Calculated properties

When CrScO₂Cl₂ (Pmm2) is calculated with r²SCAN+U+rVV10, the effective mass of electrons is 2.00 m_e. We ran r²SCAN+U on TiMnSr₂O₅ (Ima2) and found that its number of electrons in occupied 3d states per Mn atom is 5.2, its band center ε_3d − E_VBM of occupied Mn states is -2.59 eV, its number of electrons in occupied 3d states per Ti atom is 1.9, its band center ε_3d − E_VBM of occupied Ti states is -4.41 eV, its number of electrons in occupied 2p states per O atom is 5.2 and its band center ε_2p − E_VBM of occupied O states is -3.22 eV. We ran r2SCAN on Ba2CuAu3Sn4 (P-4m2) and found that its avg. Bader vol. (Ba) is 26.9 Å^3, its avg. Bader vol. (Cu) is 18.8 Å^3, its avg. Bader vol. (Au) is 28.1 Å^3 and its avg. Bader vol. (Sn) is 25.0 Å^3. We ran r2SCAN on Rh₂Ni₅W (C2/m) and found that its net spin moment is 0.00 Bohr magnetons per atom. We ran r²SCAN+rVV10 on ZnBa₂Cl₆ (P2₁/c) and found that its calculated minimum vertical gap between the valence and conduction bands is 5.16 eV. We ran r2SCAN on LaYPd4Si4 (P4/mmm) and found that its real dielectric function ε_1(633 nm) is -4.7 and its ε″(633 nm) is 9.6. We ran r2SCAN on SnFe₃Ge₂ (P6/mmm) and found that its absolute value of the nuclear quadrupole coupling constant of germanium is 71.9 MHz and its highest ν_NQR(Ge) is 12.0 MHz. When Ag₂Sr₂Ba₇ (Cm) is calculated with r2SCAN, the density ρ is 3.72 g/cc. We ran r²SCAN shifted to the HSE06 gap on Rb2K5Au3O2 (I4/mmm) and found that its n(E ⊥ c) at 589 nm is 2.17 and its refractive index for 589 nm light polarised parallel to the c-axis is 2.35. When Al₂Fe₅SiB₂ (Pm) is calculated with r2SCAN, the net spin moment is 0.04 Bohr magnetons per atom. We ran r2SCAN on AuPd₆Te (Fm-3m) and found that its unscreened free-electron (Drude) plasma energy is 3.58 eV, its lowest plasmon energy ħω_pl is 21.57 eV, its −ε_1/ε_2 at 633 nm is 0.26, its solar absorptance α_s (opaque) is 37 %, its visible transmittance T_vis at a film thickness of 10 nm is 22 % and its average interband dielectric loss factor ε″ over the 800–2500 nm band is 52. We ran r²SCAN + spin-orbit coupling on Sc₂Se₃ (P-1) and found that its valence-band spin splitting is 0.00 meV, its spin-splitting parameter α of the valence band is 0.00 eV Å, its magnitude of the conduction-band spin splitting is 0.00 meV and its SOC-induced spin-splitting parameter α (conduction band) is 0.00 eV Å.